DFT results

CoAg [P-6m2] / PW91 / magnetic moment: 0.87 μB/atom
LaCuTa2O7 [I-4m2] / SevenNet-l3i5 (machine-learned potential) / atomic volume: 13.6 Å^3/atom